{"formula": "C38H22", "sg": "P21/c", "case": "pressure: 1 GPa", "xc": "r2SCAN+D3(BJ)", "lowest zone-center optical phonon frequency (negative if imaginary) [cm-1]": 36.88}
{"formula": "Bi2S2Te", "sg": "I4/mmm", "xc": "DFT-PBEsol", "lowest zone-center optical phonon frequency (negative if imaginary) [cm-1]": -49.95, "optical reflectivity at a wavelength of 589 nm [%]": 59.77, "real part of the complex refractive index at 589 nm": 4.956, "extinction coefficient at 589 nm": 3.715, "real part of the complex refractive index at 193 nm": 1.360, "extinction coefficient at 193 nm": 1.906}